DD-r2SCAN gives Mg on Al's site next to interstitial H in wurtzite AlN (P63mc) (net spin 1 μB at charge -1 and 0 μB at charge -2) (remark: one charge is never the lowest (negative U); the pair isn't bound at some charges; from an extrapolated curve; such barriers missed their lab check, and real ones can be far lower) a ΔEb for hole capture, q = -2 (classical, from potential energy curves along the configuration coordinate) of 1.74 eV.
r2SCAN meta-GGA predicts that the vacancy-titanium pair (V_Si–Ti_Si) in 4H-silicon carbide (#186) (Si h site and Si k site, spin polarization 2 μB at q=0, 3 μB at q=-1, metastable atomic arrangement at q=0) (remark: the same atoms are lower as another defect; may be a broken-symmetry spin state; the spin is unsure; the pair isn't bound at some charges; such barriers missed their lab check, and real ones can be far lower) has a ΔEb for hole capture, q = -1 (classical, from potential energy curves along the configuration coordinate) of 0.21 eV and an Eb (Marcus), hole capture, q = -1 of 0.20 eV.
DD-r2SCAN gives the sodium-carbon pair (Naᵢ–C_Si) in Si (silicon) (total magnetization (μB): 0 for q = +1, 1 for q = 0) (remark: a lower electronic state was found; one charge is never the lowest (negative U); the pair isn't bound at some charges; one vibration describes it poorly; from an extrapolated curve; such barriers missed their lab check, and real ones can be far lower) a classical e⁻ capture barrier (CCD curve crossing, q_initial = +1) of 0.21 eV.
DD-r2SCAN predicts that a selenium-for-oxygen substitution in bixbyite indium oxide (total magnetization (μB): 1 for q = +1, 0 for q = 0) (remark: one charge is never the lowest (negative U); the host also self-traps holes; from an extrapolated curve; such barriers missed their lab check, and real ones can be far lower) has a ΔEb for hole capture, q = 0 (classical, from potential energy curves along the configuration coordinate) of 0.32 eV.
r2SCAN meta-GGA predicts that the vacancy-lithium pair (V_O–Li_Ga) in monoclinic gallium oxide (Ga site with 4 O neighbours at a mean 1.84 Å and O site with 3 Ga neighbours at a mean 1.91 Å, magnetic moment 2 μ_B at q = +2 and 1 μ_B at q = +1) (remark: one charge would lose its carrier to a band; from an extrapolated curve; such barriers missed their lab check, and real ones can be far lower) has a classical e⁻ capture barrier (CCD curve crossing, q_initial = +2) of 2.27 eV and a Marcus-theory energy barrier to electron capture, initial charge +2 of 1.85 eV.
HSE06 hybrid DFT gives the vacancy-nitrogen pair (V_O–N_O) in monoclinic hafnium oxide (first O site 4-coordinate by Hf, mean 2.20 Å, second O site 4-coordinate by Hf, mean 2.20 Å, spin-only moments 0 μB (charge -1) and 1 μB (charge -2), charge -2 in a higher-lying local minimum) (remark: the pair isn't bound at some charges; such barriers missed their lab check, and real ones can be far lower) a classical e⁻ capture barrier (CCD curve crossing, q_initial = -1) of 0.15 eV.
r2SCAN meta-GGA gives a technetium-for-zirconium substitution in monoclinic zirconia (#14) (total magnetization (μB): 1 for q = -2, 2 for q = -3) (remark: the spin is unsure; a lower electronic state was found; one charge is never the lowest (negative U); one vibration describes it poorly; one charge would lose its carrier to a band; such barriers missed their lab check, and real ones can be far lower) a classical e⁻ capture barrier (CCD curve crossing, q_initial = -2) of 0.85 eV.
DD-r2SCAN gives P on O's site in wurtzite ZnO (P63mc) (net spin 0 μB at charge +1 and 1 μB at charge 0) (remark: one charge is never the lowest (negative U); a lower electronic state was found; one vibration describes it poorly; such barriers missed their lab check, and real ones can be far lower) a ΔEb for hole capture, q = 0 (classical, from potential energy curves along the configuration coordinate) of 0.10 eV.
HISS gives the vacancy-silicon pair (V_O–Si_Hf) in HfZrO₄ (HZO) (#7) (O site, 2 Hf + 1 Zr neighbours at a mean 2.11 Å, net moment 1 μB at charge +1 and 0 μB at charge 0, metastable form at charge +1) (remark: it has rearranged away from the named sites; one charge is never the lowest (negative U); such barriers missed their lab check, and real ones can be far lower) a classical e⁻ capture barrier (CCD curve crossing, q_initial = +1) of 0.40 eV and a Marcus-theory energy barrier to electron capture, initial charge +1 of 0.35 eV.
r2SCAN meta-GGA gives a carbon-for-silicon substitution in beta-silicon nitride (total magnetization (μB): 0 for q = 0, 1 for q = -1) (remark: one charge is never the lowest (negative U); from an extrapolated curve; such barriers missed their lab check, and real ones can be far lower) a classical e⁻ capture barrier (CCD curve crossing, q_initial = 0) of 0.07 eV, a Marcus-theory energy barrier to electron capture, initial charge 0 of 0.01 eV and an Eb (Marcus), hole capture, q = -1 of 0.49 eV.
DD-r2SCAN gives the vacancy-nitrogen pair (V_Zn–N_O) in InGaZnO₄ (IGZO) (#10) (ordered cation arrangement, on O coordinated by 3 In and 1 Zn at 2.12 Å on average, and after one-electron capture on O coordinated by 2 Ga and 2 Zn at 1.99 Å on average, magnetization 0 μB in charge state +3, 1 μB in charge state +2) (remark: it has rearranged away from the named sites; the same atoms are lower as another defect; an unsure charge correction; from an extrapolated curve; such barriers missed their lab check, and real ones can be far lower) a classical e⁻ capture barrier (CCD curve crossing, q_initial = +3) of 0.01 eV.
DD-r2SCAN predicts that interstitial N in α-Al2O3 (R-3c) (net spin 1 μB at charge 0 and 0 μB at charge -1, in a metastable form at charge -1) (remark: such barriers missed their lab check, and real ones can be far lower) has a classical e⁻ capture barrier (CCD curve crossing, q_initial = 0) of 1.76 eV, a Marcus-theory energy barrier to electron capture, initial charge 0 of 1.66 eV and an Eb (Marcus), hole capture, q = -1 of 1.55 eV.
HISS predicts that a rhenium-for-titanium substitution in rutile (titanium dioxide) (total magnetization (μB): 3 for q = 0, 4 for q = -1) (remark: the spin is unsure; depends on the cell's size; from an extrapolated curve; such barriers missed their lab check, and real ones can be far lower) has a classical e⁻ capture barrier (CCD curve crossing, q_initial = 0) of 0.02 eV and a Marcus-theory energy barrier to electron capture, initial charge 0 of 0.02 eV.
HISS predicts that an osmium-for-magnesium substitution in MgO (magnesium oxide) (total magnetization (μB): 1 for q = +1, 0 for q = 0) (remark: the carrier changes its orbital on the way; such barriers missed their lab check, and real ones can be far lower) has a classical e⁻ capture barrier (CCD curve crossing, q_initial = +1) of 1.10 eV, a Marcus-theory energy barrier to electron capture, initial charge +1 of 1.10 eV and an Eb (Marcus), hole capture, q = 0 of 1.73 eV.
DD-r2SCAN gives a vanadium-for-yttrium substitution in cubic yttrium oxide (yttrium site having 6 oxygen neighbours, mean distance 2.28 Å, excess of spin-up over spin-down worth 1 μB at charge +1 and 2 μB at charge 0) (remark: a real capture probably passes through an excited state; the carrier changes its orbital on the way; from an extrapolated curve; such barriers missed their lab check, and real ones can be far lower) a classical e⁻ capture barrier (CCD curve crossing, q_initial = +1) of 1.29 eV.
DD-r2SCAN predicts that Mg on Ga's site next to a vacancy of Ga in wurtzite GaN (P63mc) (net spin 2 μB at charge -2 and 1 μB at charge -3) (remark: the pair isn't bound at some charges; from an extrapolated curve; such barriers missed their lab check, and real ones can be far lower) has a ΔEb for hole capture, q = -3 (classical, from potential energy curves along the configuration coordinate) of 1.83 eV.